We ran r2SCAN on Cu2InF8 (space group I422) and found that its minimum copper–fluorine bond distance d_min is 1.82 Å and its minimum indium–fluorine bond distance d_min is 2.18 Å.
We ran r2SCAN on Ta2VB2 (space group P4/mbm) and found that its lightness (L*) is 77, its CIE a* is 0.00, its b* is 4 and its chroma (C*ab) is 4.
We ran r2SCAN on SrMgSi (space group P4/nmm) and found that its minimum magnesium–silicon bond distance d_min is 2.79 Å and its minimum strontium–silicon bond distance d_min is 3.34 Å.
We ran r2SCAN on VNiRuGa (space group F-43m) and found that its reflectivity at 450 nm is 56 %, its reflectivity at 550 nm is 52 %, its reflectivity at 633 nm is 52 % and its reflectivity at 650 nm is 52 %.